DFT results

the surface reaction CHCHCCHC* → CHCHCCH* + C* on tetragonal MoSi$_{2}$(110) with a mixed molybdenum/silicon termination was studied in RPBE//rev-vdW-DF2 (remark: not checked against measurements), where its reaction energy for separately adsorbed reactants and products equals 0.01 eV.